Computed values

## α-cristobalite SiO2(101) terminated by 4.9 non-geminal single silanol groups per nm², reaction O-H* + MoOCl4 → O-MoOCl3* + HCl (first ligand exchange), slab model with a 1.63 nm² lateral cell
RPBE//r²SCAN+rVV10 results
remark: r2SCAN+rVV10 missed its lab check on barriers
activation barrier (from the adsorbed state): 0.54 eV
transition-state energy (relative to the separated reactants): 0.83 eV
reverse barrier (from the adsorbed products): 0.52 eV
overall barrier (largest rise from any state to a later one, desorption included): 0.83 eV